- tetragonal AlIr₂Mg (space group No. 123): r²SCAN plasma frequency 7.12 eV, rms Fermi velocity 11.1 ×10⁵ m/s, resistivity times mean free path 10.9 ×10⁻¹⁶ Ω m², lowest plasma frequency 6.69 eV, highest plasma frequency 7.33 eV, resistivity times mean free path along best axis 10.3 ×10⁻¹⁶ Ω m²
- orthorhombic Zn₄RhMn (space group No. 71): r²SCAN volume 14 Å³ per atom
- rhombohedral GdNa₂KBr₆ (space group No. 146): r2SCAN+rVV10 calculated least direct gap 3.68 eV
- rhombohedral La₈AsSe₄S₃ (space group No. 166): r2SCAN+rVV10 nearest neighbours (La–S) 2.93 Å, nearest neighbours (La–As) 2.97 Å, nearest neighbours (La–Se) 3.05 Å
- orthorhombic AlCuPd (space group No. 63): r²SCAN electrons per atom (filled shells, Pd 4d) 9.4, band centre from the Fermi level (filled shells, Pd 4d) -3.95 eV, electrons per atom (filled shells, Cu 3d) 9.7, band centre from the Fermi level (filled shells, Cu 3d) -3.16 eV, electrons per atom (filled shells, Al 3p) 2.3, band centre from the Fermi level (filled shells, Al 3p) -4.18 eV
- tetragonal Cd₁₆K₃ (space group No. 126): r²SCAN volume 26 Å³ per atom
- tetragonal Zn₃Ba₂Sb₂O₂ (space group No. 139): HSE06 calculated band gap 0.3 eV
- tetragonal In₂Au₂PdNiZr₂ (space group No. 115): r²SCAN states at the Fermi level 0.44 per eV per atom
- orthorhombic MnCaBa₂N₄ (space group No. 61): r²SCAN mean Bader basin volume (Ba) 25.1 Å³, mean Bader basin volume (Ca) 13.0 Å³, mean Bader basin volume (Mn) 7.9 Å³, mean Bader basin volume (N) 17.5 Å³
- cubic NiCo₂₈ (space group No. 217): r²SCAN magnetisation 1.92 T, spin polarisation at Fermi level -67 %
- Na2CaCuBr5 (space group Cmc21): r2SCAN+rVV10 energy of formation -1.6 eV per atom
- Mn2Se3S (space group P-3m1): HSE06 calculated gap of one spin 1.58 eV
- monoclinic SnPt₂Se₆ (space group No. 12): r2SCAN+rVV10 bulk over shear modulus 1.73, longitudinal sound speed 3.09 km/s, transverse sound speed 1.77 km/s, mean sound speed 1.96 km/s, Debye temperature 204 K, minimum lattice thermal conductivity 0.45 W/(m K)
- tetragonal PbCd₂Th (space group No. 123): r²SCAN field gradient Vzz (Th) 4.80 ×10²¹ V/m², field gradient's asymmetry (Th) 0.00, quadrupole coupling size (Th) 361 MHz, highest NQR line (Th) 108 MHz, field gradient Vzz (Cd) 7.04 ×10²¹ V/m², field gradient's asymmetry (Cd) 0.57
- KYCdSe3 (space group Cmcm): r2SCAN+rVV10 volume 28 Å³ per atom
- YCoW2O8 (space group P2): r2SCAN+U shifted to the HSE06 gap refractive index at long wavelengths 2.32, electronic permittivity 5.40, refractive index at 589 nm 2.27, birefringence at long wavelengths 0.114, birefringence at 589 nm 0.402, onset of direct absorption at 1 per μm 1.49 eV